Calculations on diffusion of the interstitial N along the coincidence interface of tetragonal MoSi2(110) with N-terminated TiN(111) (matched at 4:9 surface cells, rotated by 0.1°, TiN strained by 0.9% and 0.6%) with RPBE (remark: the same calculation in r2SCAN missed its lab check; an idealized interface) yield a migration energy barrier in the [-111] direction of 1.38 eV, a migration activation energy in-plane, at right angles to [-111] of 1.38 eV, a minimum migration barrier over directions, relative to the bulk value of 0.51 eV and a migration barrier in the easiest direction minus the bulk's, plus the segregation energy of -2.40 eV.

With HSE06 hybrid DFT, we obtain for diffusion of In-site Sc via In vacancies in bixbyite indium sesquioxide (path: the lowest for long-range travel, charge -3) (remark: not checked against measurements) a diffusion energy barrier of 2.23 eV.

With optB86b-vdW on r2SCAN geometries, we obtain for V migration by the vacancy mechanism in Ta2AlC in P63/mmc (on Al's site, paired with a vacancy of Al) (remark: not checked against measurements; a lower resting form in this method isn't counted; activation energies built on it missed their lab check) a migration energy in the (001) plane of 1.09 eV and a highest saddle-point energy for solute jumps, relative to the most stable solute–vacancy pair of 1.09 eV.

Calculations on diffusion of the Mo vacancy along the coincidence interface of tetragonal MoSi2(110) with Ti(0001) (matched at 4:9 surface cells, rotated by 0.1°, Ti strained by 2.8% and 2.5%) with r2SCAN meta-GGA (remark: this method missed its lab check; an idealized interface; metastable, as the host can rebuild around the defect) yield a migration energy barrier in the [-111] direction of 3.76 eV, a migration activation energy in-plane, at right angles to [-111] of 3.76 eV, a minimum migration barrier over directions, relative to the bulk value of -2.14 eV and a migration barrier in the easiest direction minus the bulk's, plus the segregation energy of -4.73 eV.